Calculations on the (123) surface of Cu5Au6 (Immm, no. 71) with r²SCAN yield a work function of 4.93 eV. Calculations on LiSc(SeO4)2 (I-4, no. 82) with r²SCAN yield a static permittivity of 18.2.